| Compound | Case | Functional | Remark | Harmonic wavenumber of the highest localised defect vibration (host immobilised) [cm^-1] | Bader charge of that Cl [e] |
|---|---|---|---|---|---|
| Cl interstitial in an amorphous In-Ga mixed oxide (In:Ga = 1:1 by moles of metal) | charge -1, as a chloride ion, with Cl bonded to In at 2.43 Å, In at 2.95 Å | r²SCAN | a learned potential made the glass | 312 | -0.68 |